SrNiSi (P213) by PBEsol → K0 76 GPa